Crystal & Symmetry & Functional & Remark & ω_max(Γ) [cm^-1] \\
\hline
zirconium titanium nitride (ZrTi4N5) & #139 & PBEsol & without LO-TO splitting & 652 \\